DFT results

With SG4, we obtain for Al₄S₄BrClI₂ (P1) a hole conductivity effective mass (directional harmonic mean) of 0.709 m0.

With TASK, we obtain for ordered Ge₀.₂Si₀.₈C (Imm2) (remark: doubtful) a hole conductivity effective mass (directional harmonic mean) of 0.527 m0.